SevenNet-l3i5 (machine-learned potential) gives orthorhombic ordered MoGe₀.₅Si₁.₅ [Amm2, no. 38] an energy of formation of -0.4 eV/atom. HSE06 gives Pt4Sn [I4/m] an energy of formation of -0.3 eV/atom. HSE06+D3(BJ) predicts that orthorhombic LiNCO [Cmcm, no. 63] has an energy of formation of -0.2 eV/atom. r2SCAN+SOC gives La3LuS6 [P3m1] an energy of formation of -2.4 eV/atom. PBEsol gives tetragonal FeNi₅Ga₂ [I4/mmm, no. 139] an energy of formation of -0.3 eV/atom. r2SCAN+SOC predicts that monoclinic La₃Y₃InGa₂Ge₃ [C2, no. 5] has an energy of formation of -0.8 eV/atom. LAK gives NbRuIrCu [Pmmm] (remark: doubtful: it includes the strain energy of another functional's geometry) an energy of formation of -0.2 eV/atom. PET-OMAD-S (machine-learned potential) predicts that orthorhombic ordered BaLaAs₀.₅P₀.₅ [Imma, no. 74] has an energy of formation of -0.9 eV/atom.